First-principles data

When Al1 As6 Ga4 In1 (010) in Cm (18.2 Å film) is calculated with GGA-PBEsol, the ⟨d<sub>NN</sub>⟩ is 2.454 Å, the film thickness (nucleus to nucleus) is 17.03 Å and the minimum nearest-neighbour distance is 2.417 Å.
When the (11-20) surface of Sn2SSe in R-3m (8.3 Å film) is calculated with GGA-PBEsol, the ⟨d<sub>NN</sub>⟩ is 2.670 Å, the film thickness (nucleus to nucleus) is 6.343 Å and the minimum nearest-neighbour distance is 2.633 Å.
When zirconium nitride fluoride (110) in F-43m (9.1 Å film) is calculated with GGA-PBEsol, the ⟨d<sub>NN</sub>⟩ is 2.145 Å, the film thickness (nucleus to nucleus) is 8.112 Å and the minimum nearest-neighbour distance is 2.041 Å.
We ran GGA-PBEsol on niobium diarsenide (110) in I4/mmm (9.6 Å film) and found that its ⟨d<sub>NN</sub>⟩ is 2.629 Å, its film thickness (nucleus to nucleus) is 7.395 Å and its minimum nearest-neighbour distance is 2.543 Å.
We ran GGA-PBEsol on As1 Co1 Mn1 (100) in Pmm2 (5.3 Å film) and found that its ⟨d<sub>NN</sub>⟩ is 2.350 Å, its film thickness (nucleus to nucleus) is 3.991 Å and its minimum nearest-neighbour distance is 2.281 Å.
We ran r²SCAN on the (11-20) surface of wurtzite AlSb in P63mc (13.0 Å film) and found that its ⟨d<sub>NN</sub>⟩ is 2.654 Å, its film thickness (nucleus to nucleus) is 11.36 Å and its minimum nearest-neighbour distance is 2.623 Å.
We ran GGA-PBE on Al1 As2 Ga2 P1 (010) in Imm2 (18.0 Å film) and found that its ⟨d<sub>NN</sub>⟩ is 2.417 Å, its film thickness (nucleus to nucleus) is 16.47 Å and its minimum nearest-neighbour distance is 2.359 Å.
When a thin (100)-oriented layer of Al3 Li1 (about 10 Å thick, with In for the outermost Al) is calculated with GGA-PBE, the ⟨d<sub>NN</sub>⟩ is 2.821 Å and the nearest-neighbor distance between a substituted site and the rest of the film is 2.757 Å.
We ran GGA-PBE on tantalum monoboride (001) in Fm-3m (13.8 Å film) and found that its ⟨d<sub>NN</sub>⟩ is 2.261 Å, its film thickness (nucleus to nucleus) is 11.77 Å and its minimum nearest-neighbour distance is 2.209 Å.
We ran r²SCAN on sodium hexafluorobismuthate (001) in Fm-3m (8.6 Å film) and found that its ⟨d<sub>NN</sub>⟩ is 2.036 Å, its film thickness (nucleus to nucleus) is 8.526 Å and its minimum nearest-neighbour distance is 1.980 Å.
When the (110) surface of thortveitite-type In2Ge2O7 in C2/m (15.7 Å film) is calculated with GGA-PBEsol, the ⟨d<sub>NN</sub>⟩ is 1.827 Å, the film thickness (nucleus to nucleus) is 15.09 Å and the minimum nearest-neighbour distance is 1.726 Å.
We ran GGA-PBEsol on a (111) film of IrSi2 (about 10 Å thick, with Al for the outermost Si) and found that its ⟨d<sub>NN</sub>⟩ is 2.412 Å, its thickness d from the bottommost to the topmost atom is 7.955 Å and its nearest-neighbor distance between a substituted site and the rest of the film is 2.474 Å.
When Hf1 O4 W1 (010) in Cmmm (3.5 Å film) is calculated with GGA-PBE, the ⟨d<sub>NN</sub>⟩ is 2.004 Å, the film thickness (nucleus to nucleus) is 2.442 Å and the minimum nearest-neighbour distance is 1.960 Å.
We ran GGA-PBE on rock-salt aluminium arsenide (001) (8.0 Å film) and found that its ⟨d<sub>NN</sub>⟩ is 2.594 Å, its film thickness (nucleus to nucleus) is 5.496 Å and its minimum nearest-neighbour distance is 2.531 Å.
We ran GGA-PBEsol on the (111) surface of vacancy-ordered double perovskite Cs2SnCl6 in Fm-3m (6.0 Å film) and found that its ⟨d<sub>NN</sub>⟩ is 2.691 Å, its film thickness (nucleus to nucleus) is 2.816 Å and its minimum nearest-neighbour distance is 2.454 Å.
When ordered Hf<sub>0.25</sub>Ti<sub>0.75</sub> (100) in Imm2 (7.5 Å film) is calculated with GGA-PBEsol, the ⟨d<sub>NN</sub>⟩ is 2.780 Å, the film thickness (nucleus to nucleus) is 5.892 Å and the minimum nearest-neighbour distance is 2.745 Å.